Calculated properties

tetragonal LaTaNbRu2 (I-4m2, tetragonal) by DFT-r2SCAN => R(450 nm) 51 %, R(550 nm) 52 %, R(633 nm) 53 %, R(650 nm) 53 %
tetragonal Sr2CaGa2 (P4/mbm, tetragonal) by DFT-r2SCAN => enthalpy of formation -0.4 eV per atom
tetragonal Mg2ZrIn4 (I4/mmm, tetragonal) by DFT-r2SCAN => color coordinate L* 83, CIELAB a* 1, colour coordinate b* 0.00, C* (CIELAB color) 1
triclinic LuMoO4Br (P-1, triclinic) by DFT-r2SCAN => stiffness coefficient c44 17.7 GPa, stiffness coefficient c55 28.3 GPa, stiffness coefficient c66 20.5 GPa, stiffness coefficient c14 2.0 GPa, stiffness coefficient c15 5.1 GPa, stiffness coefficient c16 3.3 GPa